Calculated properties

formula; symmetry; system; functional; remark; work function [eV]
Ca3PtGa3Sn2; P-62m; (10-10) facet, film thickness 12.5 Å; r2SCAN; -; 3.31
Nb4Mo3Ru2; P-3m1; (10-10) facet, film thickness 7.7 Å; r2SCAN; -; 3.92
Hf3Ir3GaGe2; P-62m; (10-10) surface, 11.3 Å film; PBEsol; -; 4.13
TaNiP; Pnma; (010) facet, film thickness 3.6 Å; PBEsol; -; 4.63
AuIn2Sn2Sb; R-3m; (11-20) facet, film thickness 5.4 Å; HSE06; -; 3.97
La4In2O; I4/mmm; (100) facet, film thickness 9.8 Å; r2SCAN; -; 2.61
RuRhCoAl; P3m1; (11-20) surface, 4.1 Å film; r2SCAN; -; 4.24
W3Cr2; P4/mmm; (101) facet, film thickness 11.9 Å; r2SCAN; -; 4.24
VPd5; Cmmm; (100) facet, film thickness 7.7 Å; LDA; doubtful; 5.06
Ta5W4; I4/mmm; (110) facet, film thickness 13.7 Å; r2SCAN; -; 4.88
PdNi2B; Cmcm; (010) facet, film thickness 8.3 Å; HSE06; -; 4.64
MoCu; P4/mmm; (110) facet, film thickness 3.6 Å; optB86b-vdW; -; 4.50